DFT results

When Ge substituting for S in PtS (space group P42/m) (1 in 16) is calculated with MACE-MPA-0 (machine-learned potential), the substitution energy E_sub is 0.52 eV.
When zirconium replacing titanium (ZrTi) in tetragonal Ti2TaSn (space group P4_2/mmc, no. 131) (substituted fraction x = 1/16) is calculated with PET-OMat-S (machine-learned potential), the substitution energy E_sub is 0.07 eV.
When tin replacing tantalum (SnTa) in tetragonal TaNi6Zn (space group P4/mmm, no. 123) (substituted fraction x = 1/4) is calculated with r²SCAN, the substitution energy E_sub is 1.27 eV.
When magnesium replacing titanium (MgTi) (site 2 of 4) in monoclinic Ti5NbC3 (space group C2/m, no. 12) (substituted fraction x = 1/20) is calculated with r²SCAN+SOC (remark: doubtful: it includes the strain energy of another functional's geometry), the substitution energy E_sub is 2.11 eV.
We ran HSE06 on Gd substituting for Nb in L12 NbRu3 (space group Pm-3m) (1 in 8) (remark: doubtful: it includes the strain energy of another functional's geometry) and found that its substitution energy E_sub is 1.97 eV.
We ran rMS-RPBEl on zirconium replacing calcium (ZrCa) in orthorhombic Ca2IrPt3Si4 (space group C222, no. 21) (substituted fraction x = 1/6) (remark: doubtful: it includes the strain energy of another functional's geometry) and found that its substitution energy E_sub is -0.11 eV.
When phosphorus replacing carbon (PC) (next to 3 Hf, 2 Nb and 1 Ta) in triclinic Hf3Ta2NbC6 (space group P-1, no. 2) (substituted fraction x = 1/12) is calculated with HSE06, the substitution energy E_sub is 1.42 eV.
When platinum replacing silver (PtAg) (next to 8 Ca) in monoclinic Ca6IrAg5 (space group C2/m, no. 12) (substituted fraction x = 1/15) is calculated with mBEEF (remark: doubtful: it includes the strain energy of another functional's geometry), the substitution energy E_sub is -1.04 eV.